Simulation summary

Task: estimate the BEEF-vdW result for Au3Ag3Al2 in #189.
Answer: near-Fermi-level density of states (DOS, window half-width ≈ 0.2 eV) 0.234 states/eV per atom